compound  symmetry  system  method  remark  result
cubic Y2O3  Ia-3  Al on Y's site next to Hf on Y's site, charge 0, spin 1/2, on the Y site with 6 O at a mean 2.28 Å and the Y site with 6 O at a mean 2.28 Å, about C1 symmetry, nucleus: Y with 6 O at 2.30 to 2.36 Å, 3.77 Å from the atom with the most spin  PBEsol on HSE06 geometries  hardly checked against measurements for such a metal; the orbital term is left out, and may be large; the isotropic part lacks core polarization  A$_{iso}$(⁸⁹Y) -34.9 MHz; A$_{dip}$(⁸⁹Y) (A∥ = A$_{iso}$ + 2A_dip) -2.93 MHz
gaseous Fe(CO)4(NCMe)  -  name: (acetonitrile)tetracarbonyliron  binary-encounter-Bethe (BEB) theory on G0W0 levels//ωB97X-D3(BJ)  not checked against measurements  maximum total ionisation cross section by electron impact 23.2 Å²; electron ionization (EI) cross-section peak energy 92 eV
bare Mo(110) surface  -  band of the bend of CH bonded to two C and Mo (the lower in wavenumber of 2 such; one mode per cell) at the reacting site before the step C5H5* + H* → CpH (earlier: CpH dissociates at a bond to H), 1.1 nm² cell  r²SCAN+rVV10  such values missed their lab check in r2SCAN+rVV10  band position (harmonic approximation) 678 cm-1
Si2CN4  Aea2  Ti on C's site  r²SCAN with HSE06 band edges  such peaks were too low in GaN; this method missed its lab check on levels  emission maximum assuming radiative electron capture by a center of charge +1 3.07 eV
m-HfO$_{2}$(010) with TiN(001) top and bottom electrodes  -  Ti atom (bonded to 1 O at 2.04 Å, 1 C at 2.07 Å and 4 N at 2.08 to 2.26 Å; bonded to the added C; in the electrode's outer plane) at C on N's site (in the electrode's outer plane) in a stack  PBEsol ΔSCF on r²SCAN geometries  atoms' shifts narrowly missed their lab check; one small model of the interface; the stack has a lower, rebuilt form  Fermi-level-referenced Ti 2p3/2 binding energy (calibrated with one measured line) 455.86 eV; E$_{B}$(Ti 2p) − mean E$_{B}$(Ti 2p, defect-free electrode interior) 0.34 eV; initial-state contribution to the Ti 2p core-level shift relative to the mean line position inside the electrode without the defect 0.26 eV; core-hole relaxation part of the Ti 2p chemical shift with respect to the average line inside the electrode in the pristine structure 0.08 eV
missing O atom near the interface of amorphous Al$_{2}$O$_{3}$ with amorphous SiO$_{2}$  -  0.5 Å into the amorphous Al2O3 from interface 2  TASK  one site in one model; a metastable level in HSE06; includes a wider rearrangement of the stack; the same calculation in HSE06 missed its lab check  +1/0 CTL referenced to the VBM of amorphous Al$_{2}$O$_{3}$ 2.41 eV
Ta$_{4}$N$_{5}$  I4/m, #87  Ga incorporated on the N sublattice, the lowest of the inequivalent sites, rich limits set by the pure elements or spontaneous vacancies, ignoring other compounds  optB86b-vdW on r²SCAN geometries  not checked against measurements  solution energy of Ga under Ta-rich conditions, relative to bulk Ga 2.52 eV; solution energy of Ga under N-rich conditions, relative to bulk Ga 4.56 eV
Si2N2O  Cmc21  sinoite structure, axes c < b < a, in shear on (100) along [001], other stresses relaxed  RPBE  -  true shear stress τ at γ = 34.1% 17.1 GPa; true shear stress τ at γ = 35% 15.4 GPa
clean Si(001)-2×1 (4-dimer supercell)  -  neutral S atom on Si's site, 1.18 nm² cell  HSE06-D3(BJ)//r²SCAN+rVV10  r2SCAN+rVV10 missed its lab check; its electronic state is in doubt  ΔE(9→top), negative when favorable -3.33 eV; segregation energy from the ninth to the second atomic layer, negative if favourable -1.43 eV; E$_{seg}$(9→3), inter-row site, negative = favourable -0.22 eV; segregation energy to the 3rd atomic layer from the 9th, under a dimer row (negative = energetically favored) -1.34 eV
β-Si$_{3}$N$_{4}$(0001) with surface densities of 6.0 nm⁻² for NH$_{2}$ and 6.0 nm⁻² for NH  -  band of the Si-N stretch of NH2 bonded to Hf and Si (the lower in wavenumber of 2 such; one mode per cell) at the reacting site after the step N-H* + N-Hf(NH2)3* → (N)2Hf(NH2)2* + NH3 (earlier: HfCl4 binds at N-H and loses Cl as HCl, then NH3 replaces the grafted group's Cl with NH2, releasing HCl (three times)), 1.5 nm² cell  PBEsol  not checked against measurements; the product may have lower forms; rough, from few k-points  in-plane infrared intensity I$_{x}$ + I$_{y}$ per cell 2.7 km/mol
reaction Rh(acac)3* → Rh(CH3C(O)CC(CH3)O)(acac)2* + H* on Al/Rh-terminated RhAl(110)  -  acac: acetylacetonate  r²SCAN+rVV10//rev-vdW-DF2  the same calculation in rev-vdW-DF2 missed its lab check; the barrier may be far too high, as the path may not begin at the reactant's lowest pose  reaction barrier measured from the adsorbed reactant 1.32 eV; apparent activation barrier, referenced to the gas-phase reactant -0.73 eV
Pd at the Rh(111)/α-quartz SiO$_{2}$(0001) coincidence interface with O-terminated SiO$_{2}$  -  one solute atom per 0.81 nm², matched at 13:4 surface cells, rotated by 13.9°, SiO2 strained by -1.5% and -1.5%  RPBE  the same calculation in r2SCAN missed its lab check; an idealized interface, with no sites tried inside the SiO2; the fracture surfaces are metastable; the bare oxygen-rich face may have a lower form  change in ideal work of separation per segregant atom, Rice-Wang thermodynamic model, segregant on the Rh fracture surface (negative if embrittling) -0.58 eV
a-InGaZnO (In:Ga:Zn = 2:1:3)  -  Ga atom (bonded to 5 O at 1.83 to 2.13 Å), defect-free, quenched sample 6  HSE06 on r²SCAN geometries  such values missed their lab check; a learned potential made the glass  ⁷¹Ga quadrupole coupling constant (C_Q) -23.3 MHz
intermediate minimum on the potential energy surface for the gas-phase ligand exchange IrH$_{3}$F$_{3}$ + SiH$_{4}$ → IrH$_{4}$F$_{2}$ + SiH$_{3}$F  -  quartet, whose only reacting bonds are the old Ir-F and the new Si-F  ωB97X-D3(BJ)  -  overall charge on the first reactant's atoms by Hirshfeld (stockholder) partitioning -0.23 e; fragment spin population of reactant 1 2.03
monoclinic HfO2  P21/c  Mg on Hf's site next to a vacancy of O, on the O site with 3 Hf neighbours at a mean 2.08 Å, net spin 0 μB at charge 0 and 1 μB at charge -1, in a metastable form at charge 0  HISS  such values missed their lab check  vertical emission energy for radiative electron capture at charge state 0 0.29 eV; vertical photoionization energy for electron emission from charge state -1 2.84 eV
gaseous MoOCl(NEt2)  -  name: chloro(diethylamido)oxomolybdenum  G0W0@ωB97X-D3(BJ)//ωB97X-D3(BJ)  not checked against measurements; a ground state's spin is unsure  IE of occupied level 13, numbered from the top with degenerate levels merged 12.8 eV; IE of occupied level 14, numbered from the top with degenerate levels merged 12.9 eV; IE of occupied level 15, numbered from the top with degenerate levels merged 13.3 eV; IE of occupied level 16, numbered from the top with degenerate levels merged 13.4 eV; IE of occupied level 17, numbered from the top with degenerate levels merged 13.4 eV; IE of occupied level 18, numbered from the top with degenerate levels merged 13.6 eV
HNMe2 adsorbed on chlorinated α-Al2O3(0001), with 5.1 terminal Cl and 5.1 bridging OH per nm²  -  coverage 0.73 per nm², intact  RPBE-D3//r²SCAN+rVV10  not checked against measurements; distant slab atoms move, so it may depend on the cell's size; at best metastable, as a reacted form is lower in r2SCAN+rVV10  ΔE$_{ads}$ (negative means binding) -0.94 eV
amorphous In-Ga-Zn oxide (In:Ga:Zn = 3:1:1)  -  Ga atom (bonded to 4 O; to 5 O without the defect; 3.89 Å from the defect) at an O vacancy with one H 2.7 Å away (charge -1; as H on metal; the missing O was bonded to 2 In and 1 Ga; the metals nearest to the vacant site are In at 1.5 Å, Ga at 1.7 Å, In at 2.9 Å, Zn at 3.2 Å and In at 3.3 Å)  r2SCAN  such values missed their lab check; a learned potential made the glass; metals trap two of the electrons, and in HSE06 such forms are almost never as stable as charge +1; includes a lasting rearrangement of the glass  ⁷¹Ga quadrupole coupling constant (C_Q) -27.6 MHz; electric field gradient asymmetry parameter 0.45
surface reaction CCHCH$_{2}$CHCCHCH$_{2}$CO* + O* ⟶ CCHCH$_{2}$CHCCHCHCO* + OH* on the Pt(111) slab  -  -  optB88-vdW//rev-vdW-DF2  not checked against measurements  reaction energy for separately adsorbed reactants and products -0.10 eV
α-quartz SiO$_{2}$(0001), fully dehydroxylated, Si–O–Si bridged  -  etch step (*O)3SiF + HF(g) + HF(g) → (*O)2SiF2 + *OH + HF(g) (HF breaking the Si-O back bond, with a second HF as the proton's relay; once the site has reacted with 1 HF), 1.44 nm² cell  RPBE//r²SCAN+rVV10  not checked against measurements; a better way to the gas may need less  energy required to desorb the volatile reaction product 0.07 eV
pristine Co(0001)  -  surface Co atom (bonded to 9 Co, and to 2 Si of the adsorbate; 0.1 Å above the adsorbate-free surface's top heavy atom) beside intact adsorbed Si2H6, coverage 1.19 per nm²  r²SCAN ΔSCF on r²SCAN+rVV10 geometries  its lab check passed, but had no case like this; partly dissociated, with a bond stretched by over 18%; its calibration, in a metal, may not carry over; at best metastable, as a reacted form is lower; about the mean of a spin-split line  Co 2p3/2 BE (vs. E$_{F}$, one-point calibration to experiment) 778.49 eV
otherwise clean GaN(10$\bar{1}$0) surface  -  reaction SiH2Cl2(g) + NH2* → NH(SiH2Cl)* + HCl(g) (exchange with a surface group; the two bonds swap partners) at a surface Ga atom, a neighbouring N bears H, 1.32 nm² cell  r²SCAN+rVV10  -  zero-point vibrational energy correction to E$_{a}$, relative to an intermediate -0.13 eV; zero-point vibrational contribution to the energy of the activated complex, relative to the separated reactants -0.07 eV; change in zero-point energy on adsorption, before reaction 0.09 eV; change in zero-point energy from the separated reactants to the separated products -0.10 eV
the reaction H2* + Cl* → HCl* + H* on Al/Co-terminated CoAl(110) precovered with 7.7 Cl per nm²  -  0.91 nm² cell  harmonic transition-state theory on rev-vdW-DF2  this method missed its lab check on clean surfaces' barriers; it may split as it lands; DFT didn't follow the whole path  common logarithm of the rate constant of the forward reaction in s⁻¹ per site, at 200 °C and unit coverages 0.4; common logarithm of the rate constant of the forward reaction in s⁻¹ per site, at 300 °C and unit coverages 2.1; common logarithm of the rate constant of the forward reaction in s⁻¹ per site, at 400 °C and unit coverages 3.2
amorphous ternary oxide containing indium and gallium in a mole ratio of 1 to 5  -  O atom (bonded to 1 In and 2 Ga at 1.83 to 2.19 Å), defect-free, quenched sample 5  HSE06 on r²SCAN geometries  such values missed their lab check; a learned potential made the glass  ¹⁷O quadrupolar coupling constant C_Q 5.56 MHz
Pca2₁ HfO$_{2}$ with 6.25% Sc on cation sites, compensated by vacancies on 1.56% of O sites  -  (111) film at +1% biaxial strain, one quasi-random Hf30Sc2O63 cell, uniform polarization reversal through the tetragonal structure  PBEsol  the same calculation in r2SCAN+rVV10 missed its lab check; the tetragonal structure is distorted; real films switch at far lower fields  intrinsic coercive field from max. dE/dP along the path, forward switching 14.6 MV/cm; ideal coercive field from the steepest point of the switching energy profile, backward 14.0 MV/cm
gas-phase dissociative electron attachment e⁻ + Cu(nacnac)(SMe2) → Cu(SMe2)⁻ (as loosely held pieces) + nacnac  -  nacnac: N,N'-dimethyl-2,4-pentanediiminato  ωB97M-V//ωB97X-D3(BJ)  not checked against measurements; a ground state's spin is unsure  thermodynamic threshold energy at 0 K 3.10 eV
ligand substitution reaction of [VO(H$_{2}$O)$_{5}$]²⁺ with C$_{6}$H$_{5}$O$_{7}$³⁻ that produces [VO(C$_{6}$H$_{5}$O$_{7}$)(H$_{2}$O)$_{2}$]⁻ and 3 H$_{2}$O in aqueous medium  -  ligand, in any protonation state: citrate  ωB97M-V/SMD//B3LYP-D4 with 12 explicit outer waters  this method missed its lab check; the method's mean absolute error on like measurements is 2.5 log units; a structure keeps a stray imaginary mode  log10 of the stability constant at 25 °C 12.4; ΔG° of reaction at 25 °C -70.9 kJ/mol
the reaction Cu(P(CH3)3)(acac)(g) + 7 AlH(CH3)2(g) → CuAl2(s) + Al(acac)(CH3)2(g) + 4 Al(CH3)3(g) + P(CH3)3(g) + 7/2 H2(g)  -  acac: acetylacetonate  rev-vdW-DF2  this method missed its lab check, putting depositions too far uphill  ΔE$_{elec}$ of reaction -5.98 eV; reaction Gibbs energy at 200 °C with all gaseous species at partial pressures of 1 bar -5.90 eV; reaction Gibbs energy at 300 °C with all gaseous species at partial pressures of 1 bar -5.91 eV; reaction Gibbs energy at 400 °C with all gaseous species at partial pressures of 1 bar -5.92 eV
amorphous Ga-Zn oxide (Ga:Zn = 5:1)  -  metal with a share of the trapped electrons at an O vacancy (charge 0)  LAK on r²SCAN geometries  such values missed their lab check; a learned potential made the glass; some sites include a lasting rearrangement of the glass  mean absolute ⁷¹Ga quadrupolar coupling constant C_Q over 60 sites where that atom is Ga 23.5 MHz; smallest absolute ⁷¹Ga NQCC (C_Q) across 60 sites where that atom is Ga 11.0 MHz; maximum magnitude of C_Q(⁷¹Ga) over 60 such Ga sites 38.1 MHz; 1σ spread in the absolute ⁷¹Ga quadrupole coupling constant C_Q across 60 sites where the atom is Ga 6.2 MHz; average magnitude of ⁷¹Ga C_Q in GaO_3 environments (50 sites) 24.2 MHz; average magnitude of ⁷¹Ga C_Q in GaO_4 environments (10 sites) 20.3 MHz
ligand redistribution BHCl$_{2}$(g) + SiH$_{4}$(g) → BH$_{2}$Cl(g) + SiH$_{3}$Cl(g)  -  -  ωB97M-V//ωB97X-D3(BJ)  not checked against measurements  molar reaction enthalpy Δ$_{r}$H at T = 298 K 2.8 kJ/mol; ΔG$_{rxn}$ (100 °C, 1 bar) -1.8 kJ/mol; ΔG$_{rxn}$ (200 °C, 1 bar) -3.0 kJ/mol; ΔG$_{rxn}$ (300 °C, 1 bar) -4.2 kJ/mol; ΔG$_{rxn}$ (400 °C, 1 bar) -5.5 kJ/mol
hexagonal La$_{2}$O$_{3}$  -  Sb incorporated on the La sublattice, net spin 1 μB at charge +1 and 0 μB at charge 0  HISS  one charge is never the lowest (negative U); the host also self-traps holes; such values missed their lab check  vertical transition energy for radiative hole capture, initial charge state 0 1.12 eV; vertical photoionization energy for hole emission from charge state +1 3.76 eV
Si-I  -  complex of a substitutional Se impurity and a F interstitial defect, net spin 0 μB at charge +1 and 1 μB at charge 0  r2SCAN  it has rearranged away from the named sites; depends on the cell's size  mass-weighted structural difference ΔQ = (Σ m$_{i}$ ΔR_i²)^½ between charge states +1 and 0 2.75 amu^½ Å; largest shift in atomic position between the relaxed +1 and 0 charge states 0.54 angstrom